Simulation summary

C_N (site 3 of 6) in trigonal GaAlN2 [P3m1] (1 out of 24) was studied in r²SCAN (remark: doubtful), where its net spin magnetisation per cell equals 1 μ_B.
Within PBE, the (10-10) face of hexagonal ZrN (zirconium nitride) [P63/mmc] (d_slab = 5.5 Å) is found to have a surface energy σ of 2.0 J m-2.
A 2D form of Sn2Ge2S4TeSe3 was studied in HSE06 (remark: doubtful), where its ionisation energy equals 5.8 eV.
Within PBE, a 2D form of monoclinic TaNbS2Se2 [C2/m] (2-layer) is found to have a DOS within ~0.2 eV of EF of 0.518 states/eV per atom.